Simulation summary

compound  symmetry  functional  mean distance from Nb to its 7 nearest neighbours [Å]
baddeleyite-type NbNO  P21/c  DFT (PBEsol)  2.085